Simulation summary

Compound; Space group; Theory; Remark; Result
Cl1 Fe2 O4 P1; C2/c, No. 15; r²SCAN+U; -; theoretical least direct gap 3.07 eV
BaAcBS4; P21/m; DFT (r2SCAN); -; "theoretical least direct gap 3.03 eV; theoretical band gap with spin-orbit coupling 2.91 eV"
KCuMnBr5; C2/c; hybrid DFT (HSE06); -; theoretical least direct gap 0.91 eV
Al2 Ba3 Sb4; Pnma, No. 62; hybrid DFT (HSE06); -; "theoretical least direct gap 1.21 eV; theoretical band gap with spin-orbit coupling 0.86 eV; theoretical least direct gap with spin-orbit coupling 1.01 eV"
KNa3Ag2Sb2; Pm; hybrid DFT (HSE06); -; "theoretical least direct gap 1.43 eV; theoretical band gap with spin-orbit coupling 1.06 eV; theoretical least direct gap with spin-orbit coupling 1.36 eV"
C18H16N4O; C2/c, No. 15; hybrid DFT (HSE06); -; "theoretical least direct gap 3.80 eV; theoretical band gap with spin-orbit coupling 3.73 eV"
F6 Li2 Mn1 V1; R3, No. 146; hybrid DFT (HSE06); -; theoretical least direct gap 3.87 eV
Pd2SI2; I41/amd; hybrid DFT (HSE06); -; "theoretical least direct gap 2.00 eV; theoretical band gap with spin-orbit coupling 1.57 eV; theoretical least direct gap with spin-orbit coupling 1.96 eV"
Cl2 F1 Ge1 Rb1; P2_1/m, No. 11; hybrid DFT (HSE06); -; "theoretical least direct gap 5.29 eV; theoretical band gap with spin-orbit coupling 5.28 eV"
Al1 Cu1 Fe1 O4; P4_122, No. 91; hybrid DFT (HSE06); -; theoretical least direct gap 2.36 eV
CsLi2CeBr6; R-3; hybrid DFT (HSE06); -; theoretical least direct gap 4.83 eV
lithium cerium tetraphosphate; C2/c, No. 15; r²SCAN+U; -; theoretical least direct gap 2.06 eV
Al2 Mg1 O16 Si6; P1, No. 1; hybrid DFT (HSE06); -; "theoretical least direct gap 6.37 eV; theoretical band gap with spin-orbit coupling 6.37 eV"
CoC34O4; R-3m; hybrid DFT (HSE06); -; "theoretical least direct gap 1.77 eV; theoretical band gap with spin-orbit coupling 1.74 eV"
AsSe2; C2/m; hybrid DFT (HSE06); -; "theoretical least direct gap 1.15 eV; theoretical band gap with spin-orbit coupling 1.07 eV"
SrAs; P-62m; GW (G₀W₀@r²SCAN); -; "theoretical least direct gap 1.99 eV; quasiparticle weight at valence top 0.77; quasiparticle weight at conduction bottom 0.77; theoretical band gap with spin-orbit coupling 1.11 eV; theoretical least direct gap with spin-orbit coupling 1.93 eV"
AgCd2GaO4; I-42m; hybrid DFT (HSE06); -; "theoretical least direct gap 1.26 eV; theoretical band gap with spin-orbit coupling 1.06 eV; theoretical least direct gap with spin-orbit coupling 1.23 eV"
Cd1 Mo1 O6 U1; P4_2nm, No. 102; hybrid DFT (HSE06); -; theoretical least direct gap 1.61 eV
Cl8 Fe1 Li6; I4/mmm, No. 139; GW (G₀W₀@HSE06); -; "theoretical least direct gap 5.38 eV; theoretical band gap with spin-orbit coupling 5.35 eV; quasiparticle weight at valence top 0.76; quasiparticle weight at conduction bottom 0.77"
Eu1 O4 Pa1; R-3m, No. 166; hybrid DFT (HSE06); -; theoretical least direct gap 3.84 eV
F3 Fe2 O1; Pmn2_1, No. 31; hybrid DFT (HSE06); -; theoretical least direct gap 1.60 eV
Ca1 F8 Li2 Mo1; I-4, No. 82; hybrid DFT (HSE06); -; theoretical least direct gap 4.03 eV
K1 Na2 Rb1 Te2; P4mm, No. 99; hybrid DFT (HSE06); -; "theoretical least direct gap 2.83 eV; theoretical band gap with spin-orbit coupling 2.57 eV; theoretical least direct gap with spin-orbit coupling 2.58 eV"
Cs4Sr3F10; I4/mmm; hybrid DFT (HSE06); -; "theoretical least direct gap 7.98 eV; theoretical band gap with spin-orbit coupling 7.93 eV"
Cr1 S1 Sb1; P2_13, No. 198; hybrid DFT (HSE06); -; "theoretical least direct gap 1.70 eV; theoretical band gap with spin-orbit coupling 1.08 eV"
Br1 Eu2 H2 I1; P4mm, No. 99; hybrid DFT (HSE06); -; "theoretical least direct gap 2.55 eV; theoretical band gap with spin-orbit coupling 2.27 eV"
Cs1 Li6 O6 Ta1; R-3m, No. 166; hybrid DFT (HSE06); -; "theoretical least direct gap 6.35 eV; theoretical band gap with spin-orbit coupling 5.94 eV; theoretical least direct gap with spin-orbit coupling 6.21 eV"
Ce1 Dy2 S6 Tl3; C2/m, No. 12; r²SCAN+rVV10; 4f levels left out; theoretical least direct gap 0.92 eV
Br6 Cr1 Sb1; C2, No. 5; r²SCAN+U+rVV10; -; "theoretical least direct gap 1.57 eV; theoretical band gap with spin-orbit coupling 1.45 eV"
Cl6 Ho1 K2 Na1; P2_1/c, No. 14; hybrid DFT (HSE06); 4f levels left out; theoretical least direct gap 7.03 eV
Co1 Mo1 O6 Sr2; P2_1/c, No. 14; hybrid DFT (HSE06); -; theoretical least direct gap 2.62 eV
Ba2 Br1 Cl1 H2 O2; P3m1, No. 156; DFT (r2SCAN); -; theoretical least direct gap 5.18 eV